| Compound | Symmetry | Functional | Modulus of rigidity [GPa] | Young's modulus [GPa] |
|---|---|---|---|---|
| NbRu2O6 | #59 | r2SCAN meta-GGA | 93 | 246 |
| CdLi2GeS4 | #82 | r2SCAN meta-GGA | 18 | 47 |